Calculated properties

| Compound | Space group | Case | Functional | Calculated band gap [eV] |
|---|---|---|---|---|
| orthorhombic Si₂C₃ | Imma, orthorhombic | +2.4% biaxial strain in the (010) plane, other dimensions held | GFN1-xTB (tight binding) | 0.00 |